DFT results

PBEsol run on polar o-ZrO2 with 12.5% of the cations replaced by Al, placed by filling adjacent cation planes normal to its b axis in turn, and 3.12% of the O sites vacant for compensation, Zr28Al4O62 cell at its equilibrium lattice parameters (remark: not checked against measurements; the polar phase is strongly distorted) finished: calculated band gap (counting any defect levels) = 3.6 eV
r2SCAN+rVV10 run on polar o-Hf0.5Zr0.5O2 with 6.25% of the cations replaced by Sc and 1.56% of the O sites left vacant as compensation, epitaxially strained to the (001) plane of the polar phase at +3% biaxial strain, in its own lowest-energy orientation, single Hf15Zr15Sc2O63 SQS (remark: not checked against measurements) finished: calculated band gap (counting any defect levels) = 3.9 eV
HSE06 run on ZrO2:Ti (Pca2₁, Ti on 9.38% of cation sites), unstressed, disorder represented by a single Zr29Ti3O64 quasirandom cell (remark: not checked against measurements) finished: calculated band gap (counting any defect levels) = 4.9 eV
r2SCAN run on Ga-doped wurtzite Al0.75Sc0.25N with Ga on 16.7% of cation sites, (0001) film, εxx = εyy = -2%, single SQS cell (Al28Sc12Ga8N48) (remark: the same calculation in HSE06 missed its lab check) finished: calculated band gap (counting any defect levels) = 4.0 eV
PBEsol run on polar orthorhombic (Pca21) HfO2 with Mg on 3.12% of the cation sites and compensating vacancies on 1.56% of the O sites, (111) film at -2% biaxial strain, one quasi-random Hf31MgO63 cell (remark: not checked against measurements) finished: calculated band gap (counting any defect levels) = 3.8 eV
LDA run on Ga-doped wurtzite AlN with Ga on 8.33% of cation sites, unstressed, disorder represented by a single Al44Ga4N48 quasirandom cell (remark: the same calculation in HSE06 missed its lab check) finished: calculated band gap (counting any defect levels) = 4.2 eV
PBEsol run on perovskite (SrTiO3)_4 containing 3 substitutional Ba at Sr positions, lowest arrangement found, (001) film at -1% biaxial strain, space group Pm (remark: not checked against measurements; functionals give different space groups; for one orientation of the dopants) finished: calculated band gap = 1.9 eV
HSE06 run on polar o-Hf0.5Zr0.5O2 with 18.8% of the cations replaced by Bi and 4.69% of the O sites left vacant as compensation, unstressed, disorder represented by a single Hf13Zr13Bi6O61 quasirandom cell (remark: not checked against measurements) finished: calculated band gap (counting any defect levels) = 4.1 eV
r2SCAN+rVV10 run on (11-20) 180° domain wall in wurtzite GaN, armchair IDB, +3% biaxial strain in the c-plane (remark: not checked against measurements; small changes of the gap are unreliable) finished: calculated band gap (of a single domain, on the supercell's k-mesh) = 2.0 eV, calculated band gap (with the walls, on the supercell's k-mesh) = 1.9 eV, valence band maximum referenced to the monodomain VBM = 0.04 eV, Ec − Ec(single domain) = 0.01 eV
DD-PBE0 on r2SCAN+rVV10 geometries run on rock-salt MgO with 1 Ca for Mg in 16 formula units, stress-free, space group Im-3m (remark: not checked against measurements) finished: calculated band gap = 7.8 eV
r2SCAN+rVV10 run on perovskite SrTiO3 with 2 La for Sr and 2 Ga for Ti in 8 formula units, one quasi-random cell, stress-free, space group Amm2 (remark: not checked against measurements; its symmetry isn't settled) finished: calculated band gap = 2.4 eV
HSE06 on r2SCAN+rVV10 geometries run on anatase TiO2:Er,Ta (1 Er and 1 Ta at Ti sites, 8-formula-unit cell), stress-free P1 structure, lowest-energy arrangement identified (remark: not checked against measurements; 4f levels left out) finished: calculated band gap = 3.6 eV